DFT results

1. ScIrAl2, (001) film, about 14 Å thick (on the ordered crystal's own axes), with Ga for the outermost Al: DFT-PBEsol avg. NN distance rNN 2.546 Å, vertical distance between the top and bottom atoms 13.09 Å, distance from a substituted site to the nearest host atom in the film 2.468 Å
2. MgZnHfO4 in No. 74: DFT-r2SCAN a 6.005 Å, unit-cell edge length b 6.265 Å, unit-cell edge length c 8.649 Å
3. Zr4NiZn3 in No. 123, (110) face, 4.6-Å-thick slab: DFT-HSE06 WF 3.82 eV
4. Li5CuO4 in No. 2, (100) face, 9.9-Å-thick slab: DFT-HSE06 calculated Eg 2.85 eV